Calculated properties

compound, symmetry, functional, magnetic moment [μB per atom]
Mo2SbS2, No. 11, DFT-r2SCAN, 0.00
Mg4Nb2O9, No. 165, r²SCAN+rVV10, 0.00
Tl2BeSnTe4, No. 121, r²SCAN+rVV10, 0.00
Mg2SnSiN4, No. 121, DFT-r2SCAN, 0.00